Calculated properties

amorphous InGaZnO_x (In/Ga/Zn molar ratio 2/1/2), O atom (bonded to 1 In and 2 Ga; 2.69 Å from the defect) at interstitial H (charge +1; as a hydroxyl; nearest metals Zn at 2.4 Å, Zn at 2.4 Å, In at 2.5 Å, In at 2.6 Å and Ga at 2.7 Å); LAK on r²SCAN geometries (remark: such values missed their lab check; a learned potential made the glass); quadrupole coupling C_Q of ¹⁷O: 4.46 MHz
HCHO* → CH2* + O* on Ru(0001) precovered with 9.8 CO/nm², A = 1.02 nm²; harmonic transition-state theory on rev-vdW-DF2 (remark: this method missed its lab check on clean surfaces' barriers); log10 of the forward rate constant in s⁻¹ (200 °C): 1.8; log10 of the forward rate constant in s⁻¹ (300 °C): 3.6; log10 of the forward rate constant in s⁻¹ (400 °C): 4.9; log10 of the backward rate constant in s⁻¹ (300 °C, per site at unit coverages): -3.1
gallium mononitride, (N_i–Mn_Ga) defect complex, charge 0, spin 5/2, about C1 symmetry, nucleus: Ga with 4 N at 1.85 to 1.92 Å, 3.62 Å from the atom with the most spin; HSE06 hybrid DFT (remark: a state with opposed spins is lower; not HSE06's ground state; the isotropic part lacks core polarization); isotropic ⁶⁹Ga hyperfine coupling a: -22.1 MHz; axial ⁶⁹Ga hyperfine coupling b (A∥ = a + 2b): -1.58 MHz
H/4H-SiC(0001) at a coverage of one H on every surface Si site, etch step (*C)3Si• + SF4(g) → (*C)3SiF + SF3(g) (the dangling bond taking F from SF4), in-plane cell area of 0.98 nm²; HSE06-D3(BJ)//r²SCAN+rVV10 with a CCSD(T) cluster correction (remark: not checked against measurements; a structure isn't fully relaxed; on the hexagonally stacked one of this polytype's two terraces); reaction energy (from the separated reactants to the separated products): -2.63 eV; desorption energy of the gaseous product: 0.25 eV